{"formula": "freestanding (100)-oriented tetragonal Hf0.5Zr0.5O2 (P42/nmc) thin film with a thickness of 8 cation layers", "case": "indexing cell: 3.6 × 3.6 × 5.2 Å, cation order: alternating Hf/Zr planes, HF coverage: 1 per 37 Å² cell on each face", "xc": "HSE06 on r²SCAN+rVV10 geometries", "remark": "this method missed its lab check; it may have no barrier to the lower form; sensitive to the arrangement of H; only metastable; the k-mesh can miss a band edge", "ionisation energy (from the bulk band edge, mean of both faces) [eV]": 8.36}
{"formula": "gaseous La(OH)(OEt)2⁻", "case": "doublet, anion of: diethoxo(hydroxo)lanthanum", "xc": "ωB97X-D3(BJ)", "zero-point energy [eV]": 4.071}
{"formula": "RuO4 adsorbed on GaN(0001), with OH on three in four of the top Ga atoms and H2O on the rest", "case": "coverage 0.95 per nm², intact", "xc": "ωB97M-V//r²SCAN+rVV10", "remark": "not checked against measurements; the slab has an unscreened polarization field; the surface is metastable, as it has a lower form", "adsorption energy (negative if bound) [eV]": -0.39}
{"formula": "gallium diffusion in bulk face-centered cubic iridium", "xc": "PBEsol", "remark": "the same calculation in r2SCAN missed its lab check", "energy of the substitutional Ga above the most stable state of Ga there [eV]": 0.00, "energy of the pair of substitutional Ga and a vacancy on Ir sites above the most stable state of Ga there [eV]": 1.75}